{"formula": "orthorhombic CdIn2SnAs2P2", "sg": "Fmm2, no. 42", "xc": "DFT-r2SCAN", "density ρ [g/cc]": 5.172, "mean nearest-neighbour (NN) spacing [angstrom]": 2.570, "a [angstrom]": 8.508, "lattice constant b [angstrom]": 8.515, "c-axis lattice parameter [angstrom]": 11.92, "average distance from As to its 4 nearest neighbors [angstrom]": 2.630}
{"formula": "rhombohedral Sc2Se3", "sg": "R-3m, no. 166", "case": "ultrathin sheet, 2-layer", "xc": "HSE06+D3", "conduction band minimum below the vacuum level [eV]": 4.68}
{"formula": "monoclinic ordered WSe0.5Te1.5", "sg": "Pm, no. 6", "case": "ultrathin sheet, 4-layer", "xc": "DFT (LDA)", "calculated band-gap energy [eV]": 0.00}
{"formula": "CdZn2S2Te", "sg": "P3m1", "xc": "WC", "m_e* [m0]": 0.10}
{"formula": "KH", "sg": "Fm-3m", "case": "neutral H vacancy, 32-atom cell", "xc": "DFT-r2SCAN", "calculated largest spacing between adjacent energy levels near the Fermi level [eV]": 2.459, "calculated highest occupied to lowest unoccupied eigenvalue gap [eV]": 0.929}
{"formula": "orthorhombic In2AlN2As (100) surface", "sg": "Imm2, no. 44", "case": "7.3 Å thick", "xc": "SOGGA", "calculated lowest direct band-gap energy E_dir [eV]": 0.849}
{"formula": "monoclinic Mg2La8In (001) surface", "sg": "C2/m, no. 12", "case": "22.8 Å thick", "xc": "DFT-r2SCAN", "vacuum work function [eV]": 2.98}
{"formula": "orthorhombic CaTiO3", "sg": "Pnma, no. 62", "case": "As substitutional on O (5-fold site), 1 out of 24", "xc": "DFT-PBEsol", "net spin magnetization integrated over the cell [μB]": 1, "largest atomic spin magnetic moment [μB]": 0.344}
{"formula": "cubic TiAs (001) surface", "sg": "P2_13, no. 198", "case": "12.5 Å thick", "xc": "r2SCAN+SOC", "remark": "doubtful: it includes the strain energy of another functional's geometry", "surface formation energy [J/m2]": 1.12}
{"formula": "tetragonal AgZn4", "sg": "I4/mmm, no. 139", "xc": "DFT-HSE06", "remark": "doubtful: it includes the strain energy of another functional's geometry", "formation enthalpy [eV per atom]": 0.01}
{"formula": "monoclinic Ag5Cu4", "sg": "C2/m, no. 12", "case": "Ni substitutional on Ag (site 2 of 3), 1 out of 20", "xc": "DFT-r2SCAN", "density of states N(E) averaged over approximately E_F ± 0.4 eV [states/eV per atom]": 0.316}
{"formula": "monoclinic SnGe10Si", "sg": "Cm, no. 8", "case": "neutral native Si interstitial, relative to the pure elements, supercell of 36 atoms", "xc": "SevenNet-0 (machine-learned potential)", "formation enthalpy [eV]": 1.56}